Computed values

HSE06 gives a two-dimensional crystal of NbS2 (remark: doubtful: this k-mesh is coarse for a metal) a work function of 5.2 eV. PBE predicts that wurtz-stannite Cu2MnS4Si (remark: doubtful) has a reciprocal of the direction-averaged inverse hole effective mass of 0.658 m0. PET-OMat-S (machine-learned potential) gives a neutral N-site vacancy (V_N) (site 2 of 6) in Al2GaIn3N6 in No. 156 (36-atom cell, chemical potentials of the pure elements) an E_form of 3.1 eV. PBEsol predicts that Sr (001) in No. 229 (slab thickness = 21.0 Å) has a surface formation energy of 0.4 J/m2. vdW-DF-cx predicts that the (100) surface of IrCuAl4 in I422 (9.1 Å film) (remark: doubtful: it includes the strain energy of another functional's geometry) has a surface formation energy of 1.8 J/m2. PW91 predicts that GeSiSn2 (11-20) in No. 160 (H-capped slab of thickness 4.2 Å) has an ionisation energy of 5.0 eV. PBEsol predicts that S2TaTe2Zr in No. 10 (remark: doubtful: it includes the strain energy of another functional's geometry) has a formation energy of -0.9 eV atom⁻¹. PBE predicts that L10 AuCu (110) in No. 123 (slab thickness = 12.0 Å) has a work function of 5.0 eV. PBEsol predicts that a neutral Ti-site vacancy (V_Ti) in B19 PtTi in No. 51 (Ti-rich environment, 32 atoms per supercell) has an E_form of 2.5 eV. r2SCAN predicts that the (001) surface of Co3Cu2 in Immm (12.6 Å film) has a work function of 4.5 eV. When bulk Ga2O3 (β, C2/m) is measured, the optical gap is 4.7 eV (single crystal, (100) face, UV transmission). HSE06@PBE predicts that the (100) surface of beta-Ga2O3 in C2/m (11.9 Å film) has a theoretical energy gap of 4.0 eV. PET-OMAD-S (machine-learned potential) gives AlIn2P3 in No. 44 a V/N of 24 Å³/atom.